Computed values

Q: What does r²SCAN give for an In atom (bonded to 6 O; 3.96 Å from the defect) at interstitial H (charge -1; as H on metal; nearest metals Zn at 1.7 Å, In at 1.9 Å, Zn at 2.9 Å, In at 2.9 Å and In at 3.4 Å) in amorphous InGaZnO4 of low density (5.53 g/cm³) (remark: such values missed their lab check, which had only other elements; a learned potential made the glass; usually not the lowest form at this charge; the sign means little, as η is near 1)?
A: The ¹¹⁵In NQCC (C_Q) is -145 MHz and the EFG asymmetry parameter η is 0.95.